First-principles data

* TiN/o-Hf0.5Zr0.5O2/TiN stack in short circuit ((001)-oriented Pca2_1 film, Ti-terminated (111) electrodes), cation-ordered alloy, 8 cation planes thick, rocksalt TiN coherently strained to the film, sharp interfaces, no domain walls, P with respect to cubic fluorite, oxygen excess of 1/2 per outermost cation at the upper interface, P toward that interface: r2SCAN+rVV10 (remark: not checked against measurements; the reference film became distorted at an interface) shift of the top interface's electron barrier from the stoichiometric interface's -0.08 eV
* β-silicon nitride, Pt_i, charge -1, spin 1/2, about C3h symmetry, nucleus: N with 3 Si at 1.72 to 1.76 Å, 2.93 Å from the atom with the most spin, mean of 6 alike: HSE06 hybrid DFT (remark: this charge is never the stable one) isotropic ¹⁴N hyperfine coupling a 6.24 MHz, axial ¹⁴N hyperfine coupling b (A∥ = a + 2b) 1.52 MHz, quadrupole coupling eQVzz/h of ¹⁴N -2.30 MHz, field-gradient asymmetry η 0.03, net spin on the atom (in its Voronoi cell) 0.034 electrons, net s spin on the atom (in its PAW sphere) 0.002 electrons
* one Mg atom on free-standing graphene with a Stone-Wales defect: r2SCAN+rVV10 (remark: not checked against measurements) barrier to pass through the sheet from where it lands 4.91 eV
* SiO2/Si0.5Ge0.5(001) strained to Si, Si atom (bonded to 1 H at 1.47 Å and 3 O at 1.61 to 1.64 Å; 3.6 Å into the amorphous SiO2 from the interface) in a stack: HSE06 ΔSCF (remark: atoms' shifts narrowly missed their lab check; one small model of the interface; the alloy is an ordered stand-in; the frozen core made Si's shifts 12% too large in test molecules; includes this model's interface dipole) core-level Si 2p binding-energy shift (relative to the mean line inside the Si0.5Ge0.5) 3.65 eV
* WC (tungsten carbide) (P-6m2), vacancy-mediated Na diffusion, W-site substitutional–vacancy pair, vacancy also on the W site: PBEsol on r2SCAN geometries (remark: not checked against measurements; may not be converged with the cell's size) solute-vacancy binding energy (positive if they attract) 1.10 eV
* the gas-phase ion-pair formation e⁻ + TaClBr → TaCl⁺ + Br⁻ + e⁻: B2GP-PLYP-D3(BJ)//ωB97X-D3(BJ) (remark: not checked against measurements; a ground state's spin is unsure) thermochemical threshold energy at 0 K 8.70 eV
* one HF molecule on free-standing pristine hexagonal bilayer SiO2, at the transition state for passing through: r2SCAN+rVV10 computed gap between the filled and empty levels at Γ (in a periodic sheet of 84 atoms) 6.12 eV
* the gas-phase ion-pair formation e⁻ + Ru(allyl)(cod) → Ru(cod)⁺ + allyl⁻ + e⁻, cod: 1,5-cyclooctadiene: B2GP-PLYP-D3(BJ)//ωB97X-D3(BJ) (remark: not checked against measurements) thermochemical threshold energy at 0 K 8.64 eV
* gas-phase formation of AsH3⁺ from Ga(AsH3)⁺ by elimination of atomic Ga: ωB97M-V//ωB97X-D3(BJ) (remark: not checked against measurements) dissociation energy at 0 K 4.46 eV
* the gas-phase reaction Ti(C5Me5)(OtBu)3 → Ti(C5Me5)(OH)(OtBu)2 + Me2C=CH2: PBE0-D3(BJ) (remark: not checked against measurements) reaction enthalpy at 298 K 73.0 kJ/mol, reaction entropy at 298 K and 1 bar 198 J/(mol K)
* free pair of neutral chlorine and bromine atoms, lowest electronic state found, relative to the separated-atom limit: scalar-relativistic PBE0 (remark: not checked against measurements) interaction energy (0.2 Å apart) 11013.1 eV, interaction energy (0.25 Å apart) 6748.7 eV, interaction energy (0.3 Å apart) 4381.1 eV, interaction energy (0.35 Å apart) 3004.7 eV, interaction energy (0.4 Å apart) 2160.8 eV, interaction energy (0.45 Å apart) 1594.6 eV
* amorphous In-Ga-Zn oxide (In:Ga:Zn = 1:1:2), Zn atom (bonded to 5 O at 2.06 to 2.15 Å), defect-free, quenched sample 3: r2SCAN meta-GGA (remark: such values missed their lab check; a learned potential made the glass) quadrupole coupling C_Q of ⁶⁷Zn 11.9 MHz, field-gradient asymmetry η 0.36
* Σ21 (4-21)[11-2] symmetric tilt grain boundary in L12 Al3Sc: DFT (PBEsol) (remark: not checked against measurements) grain boundary energy 1.024 J/m²
* unmodified β-Ga2O3(010) surface, ligand transfer O* + BBr3 → O-BBr2* + Br*, which hands Br to a top Ga atom (originally bonded to 3 O), in-plane supercell area: 1.37 nm2: RPBE//r2SCAN+rVV10 (remark: not checked against measurements; the surface is metastable, as it has a lower form) adsorption energy before reaction (negative if bound) -0.99 eV, reaction energy (from the separated reactants to the product) -2.86 eV, reaction energy (from the separated reactants to the product, at the best site found) -2.83 eV
* non-crystalline Ga-Zn oxide of metal composition Ga:Zn = 1:5, Zn atom (bonded to 4 O; 3.76 Å from the defect) at an O vacancy holding one H (charge +1; as H on metal; the missing O was bonded to 4 Zn; nearest metals Zn at 1.8 Å, Zn at 1.9 Å, Zn at 1.9 Å, Zn at 2.7 Å and Ga at 3.8 Å): r2SCAN meta-GGA (remark: such values missed their lab check; a learned potential made the glass; the sign means little, as η is near 1) quadrupole coupling C_Q of ⁶⁷Zn -24.5 MHz, field-gradient asymmetry η 0.93
* interstitial N2 molecule in 2:1:3 amorphous In-Ga-Zn oxide (ratio In:Ga:Zn), at a site beside a void where it rests at charge 0 as an N2 molecule, with N bonded to Zn at 2.24 Å, Zn at 2.46 Å, and N bonded to no metal, Fermi level at the conduction band minimum, against N2 gas: HSE06 (relaxed in HSE06) (remark: a learned potential made the glass; not checked against measurements; without dispersion; one site in one model) formation energy (charge 0) 1.95 eV
* protonic defect bonded to O at the (100) 180° domain wall of ferroelectric orthorhombic Hf0.5Zr0.5O2 (space group Pca2₁), with the tetragonal pattern reversed and the polar layers in register, cations ordered in planes that alternate along c, charge +1, defect at (0.25, 0.25, 0.25) of the non-polar parent's cell, 4-fold O site, one defect per 51 Å² of wall, wall moving with oxygen crossing the cation plane: r2SCAN on r2SCAN+rVV10 geometries (remark: not checked against measurements) barrier for the same area of wall without the defect 0.105 eV
* HNMe2 adsorbed on bare TiN(100), not dissociated, surface concentration 0.86E14 cm-2: vdW-DF2 shortest bond from adsorbate N to surface Ti 2.42 Å
* Mo(NH2)I2* dissociation to Mo(NH)I2* and H* on the Mo/N termination of β-Mo2N(001): rev-vdW-DF2 (remark: this method puts whole depositions too far uphill; the program warned about an electronic state) reaction energy (each species adsorbed separately) 0.05 eV
* Si2N2O (Cmc21), C on N's site next to a vacancy of O, charge 0, spin 1/2, about C1 symmetry: DD-PBE0 on HSE06 geometries net spin on all the C atoms 0.79 electrons, net spin on all the N atoms 0.10 electrons, net spin on all the O atoms 0.03 electrons, net spin on all the Si atoms 0.07 electrons
* amorphous indium gallium zinc oxide with an atomic ratio of In:Ga:Zn = 5:1:3, O atom (bonded to 3 In; to 2 In and 1 Ga without the defect; 2.79 Å from the defect) at an O vacancy holding one H (charge -1; as H on metal; the missing O was bonded to 3 In and 1 Zn; nearest metals In at 1.7 Å, Zn at 2.1 Å, In at 2.5 Å, In at 2.6 Å and In at 3.4 Å): LAK on r2SCAN geometries (remark: such values missed their lab check; a learned potential made the glass; it may ionize in a larger cell; metals trap two of the electrons, and in HSE06 such forms are almost never as stable as charge +1) quadrupole coupling C_Q of ¹⁷O 5.45 MHz
* LaRhIn5 (P4/mmm), r2SCAN-relaxed structure: DFT (PBEsol) mean Fermi velocity 7.86 ×10⁵ m/s
* V_O near the a-Al2O3/β-Ga2O3(-201) interface, distance to interface 2 = 4.4 Å, in a-Al2O3, Al coordination number 3: r2SCAN meta-GGA (remark: one site in one model; a nearby site is lower; a lower state of another sort isn't counted; a lower structure may be missing; the same calculation in HSE06 missed its lab check) effective correlation energy U (charge +1) 0.64 eV
* gas-phase EI fragmentation pathway TaHCl2 + e⁻ → TaHCl + Cl⁺ + 2e⁻: B2GP-PLYP-D3(BJ)//ωB97X-D3(BJ) (remark: not checked against measurements; a ground state's spin is unsure) thermochemical threshold energy at 0 K 18.22 eV